{"formula": "ordinary C–C bond in the vicinity of the interface of SiO2 with the polar surfaces of 4H-SiC (model 4)", "case": "1.1 Å into the 4H-SiC from interface 1, the Si face, (0001), of 4H-SiC against SiO2", "xc": "hybrid DFT (HSE06)", "remark": "one site in one model; a metastable level; the defect moves or rebonds away from this site; this method missed its lab check", "thermodynamic charge-state transition energy (+2/+1) measured from the valence band top of 4H-SiC [eV]": 1.08}